DFT results

| formula | symmetry | method | remark | formation energy [eV/atom] |
|---|---|---|---|---|
| Ag2CuCoSr4N2 | I4/mmm | vdW-DF-cx | doubtful: it includes the strain energy of another functional's geometry | -0.5 |
| PbCu2BeTe4 | I-4 | DFT (LDA) | doubtful: it includes the strain energy of another functional's geometry | -0.1 |
| Ti2CN | Pmma | rev-vdW-DF2 | - | -1.3 |
| RhPt2Zn | I-4m2 | rev-vdW-DF2 | - | -0.2 |
| NbMg4PN6 | Cm | LAK | doubtful: it includes the strain energy of another functional's geometry | -1.2 |
| GaIrSr2 | R3m | vdW-DF-cx | - | -0.4 |
| Mg2SrBa3As4 | Cm | DFT (LDA) | - | -1.2 |
| Zn2CdMgS4 | I-42m | PET-OMAD-S+D3(BJ) (machine-learned potential) | - | -1.0 |